Calculated properties

Q: What does HSE06 ΔSCF on r2SCAN+rVV10 geometries give for a C atom (in C11H24N3Zr; bonded to H, 2 C and Zr; one of 5 alike) of reacted ZrCp(NMe2)3 (turned into C11H24N3Zr (with H from the slab, on O)) on α-cristobalite SiO2(101) with 4.9 single silanols per nm² (coverage 0.61 per nm²) (remark: its lab check passed, but had no case like this; other products may be lower)?
A: The C 1s core-level binding energy (CLBE, from the surface's pre-adsorption vacuum level, aligned to one measured peak) is 290.49 eV.

Task: estimate the HSE06 ΔSCF on r2SCAN+rVV10 geometries result for a C atom (in C9H21O3Ti; bonded to 3 H and C; one of 6 alike) of the adsorbed product of the step O-H* + Ti(OiPr)4 → O-Ti(OiPr)3* + iPrOH on hydroxylated monoclinic HfO2 (-111) facet with 2.3 terminal OH and 2.3 μ-OH groups per nm² (coverage 0.76 per nm²) (remark: its lab check passed, but had no case like this; the product may have lower forms).
Answer: C 1s core-level binding energy (CLBE, from the surface's pre-adsorption vacuum level, aligned to one measured peak) 289.83 eV

Q: What does r2SCAN ΔSCF on r2SCAN+rVV10 geometries give for a C atom (bonded to H, N and C; one of 2 alike) of intact adsorbed pyridine on Ru(0001) surface with a 1/4 ML p(2×2) oxygen adlayer in hcp hollow sites (coverage 0.99 per nm²) (remark: its lab check passed, but had no case like this)?
A: The C 1s BE (vs. EF, one-point calibration to experiment) is 285.01 eV.